DFT results

* CH2 adsorbed on N-terminated ε-TaN(10-11): rev-vdW-DF2 minimum adsorbate–surface C–Ta distance 2.14 Å, minimum adsorbate–surface H–Ta distance 2.06 Å, longest C-H bond length in the adsorbate 1.16 Å
* Hf(NMe2)4* on bare Ta(110), coverage 0.81 per nm², intact: r2SCAN+rVV10 shortest C-Ta bond length between adsorbate and surface 2.83 Å, shortest N-Ta bond length between adsorbate and surface 2.27 Å, largest change in Hf–N bond distance upon adsorption 0.142 Å, largest change in C–N bond distance upon adsorption 0.032 Å, largest change in C–H bond distance upon adsorption 0.019 Å